{"formula": "an O vacancy with added 2 H near the interface of HfO2/SiO2 on Si0.75Ge0.25(001) strained to Si", "case": "0.9 Å into the amorphous SiO2 from interface 1, the upper (001) face of Si0.75Ge0.25 against SiO2", "xc": "r²SCAN", "remark": "one site in one model; not checked against measurements", "binding energy (positive if bound) relative to 2 separate atoms of interstitial H 1.2 Å into the amorphous SiO2 (Fermi level at the VBM of Si0.75Ge0.25) [eV]": 1.55, "binding energy (positive if bound) relative to 2 separate atoms of interstitial H 1.2 Å into the amorphous SiO2 (Fermi level at mid-gap of Si0.75Ge0.25) [eV]": 0.98, "binding energy (positive if bound) relative to 2 separate atoms of interstitial H 1.2 Å into the amorphous SiO2 (Fermi level at the CBM of Si0.75Ge0.25) [eV]": 0.41}